We ran HSE06 hybrid DFT on dolomite-type MgCd(CO3)2 in R-3 and found that its calculated band gap is 5.70 eV.
When MnSiO3 in No. 9 is calculated with HSE06 hybrid DFT, the calculated band gap is 3.95 eV.